Within DFT-PBEsol, Pb2SnZrO6 [P4/mmm] is found to have a lowest zone-center optical phonon frequency (negative if imaginary) of -119.7 1/cm.
Within PET-MAD-S 1.6 (machine-learned potential), the potassium scandium zinc fluoride KScZn2F8 [No. 8] is found to have a lowest zone-center optical phonon frequency (negative if imaginary) of -103.9 1/cm.